DFT results

* Ga₃AlAs₄ [No. 8], uniaxial strain ∥ [001]: +4.5%: PET-OMat-S (machine-learned potential) total energy per atom referenced to zero strain 13.09 meV per atom, σ_uniaxial (tensile > 0) 3.943 GPa
* 2H-MoTe₂ [No. 194], [11-20] axis strained by +2%, remaining dimensions unchanged: r²SCAN+rVV10 total energy per atom referenced to zero strain 3.670 meV per atom, σ_uniaxial (tensile > 0) 2.360 GPa
* Ni₄TiGeO₈ [No. 216], biaxially strained by +2.25% in the (111) plane, cell otherwise fixed: PET-OMat-S (machine-learned potential) total energy per atom referenced to zero strain 12.84 meV per atom, average in-plane stress (tensile positive) 8.267 GPa
* K₃TaNb₂O₉ [No. 65], uniaxial strain ∥ [010]: +0.5%: PET-OMat-S+D3(BJ) (machine-learned potential) total energy per atom referenced to zero strain 0.265 meV per atom, σ_uniaxial (tensile > 0) 1.290 GPa
* In6Ga2Se5S3 [P3m1], +3% uniaxial strain along [1-100]: PBE+D3(BJ) total energy per atom referenced to zero strain 4.511 meV per atom, σ_uniaxial (tensile > 0) 1.814 GPa
* Si clathrate VIII, uniaxial strain ∥ [001]: +3.6%: SevenNet-l3i5 (machine-learned potential) total energy per atom referenced to zero strain 8.410 meV per atom, σ_uniaxial (tensile > 0) 3.357 GPa
* tetragonal BaTiO3 [P4mm], +0.8% biaxial strain in the (100) plane: PW91 (remark: doubtful: it includes the strain energy of another functional's geometry) total energy per atom referenced to zero strain -4.958 meV per atom
* Sn2S3Se [Cm], -1.5% biaxial strain in the (100) plane: MACE-MPA-0+D3(BJ) (machine-learned potential) total energy per atom referenced to zero strain 5.615 meV per atom, average in-plane stress (tensile positive) -2.694 GPa